crystal  space group  system  functional  remark  quadrupole coupling eQVzz/h of ¹⁴N [MHz]  net spin on the atom (in its Voronoi cell) [electrons]
wurtzite aluminum nitride  -  vacancy–Zr complex (V_Al–Zr_Al), charge +1, spin 3/2, about Cs symmetry, nucleus: N with 3 Al at 1.87 to 1.89 Å, with the most spin, mean of 2 alike  r2SCAN on HSE06 geometries  the ground state is unsure  5.40  0.812
BN  F-43m  Si on B's site, charge 0, spin 1/2, about C3v symmetry, nucleus: N with 4 B at 1.55 to 1.57 Å, 3.94 Å from the atom with the most spin, mean of 3 alike  r2SCAN on HSE06 geometries  this charge is never the stable one; the cell is far too small for this state  -0.16  0.005